Formula & Symmetry & Theory & Theoretical energy gap [eV] & measured \\
\hline
BST50 & Amm2 & HSE06 hybrid DFT & 3.5 & Ba0.5Sr0.5TiO3 (alloy, Pm-3m): optical gap 3.96 eV (film) \\